Computed values

Mo(cht)(CO)3-dosed a-HfO2, 6.7 OH/nm², i.e. Mo(cht)(CO)3 → Mo(cht)(CO)2* + CO, H2 adsorbed, 1.19 nm² cell
functional: transition-state theory on r2SCAN+rVV10
remark: not checked against measurements; one patch of a glass that a learned potential made; the precursor's own reaction is doubtful; the reference surface relaxed to a lower form
base-10 logarithm of the rate constant for desorption of the intact molecule in s⁻¹ at 450 °C: 13.2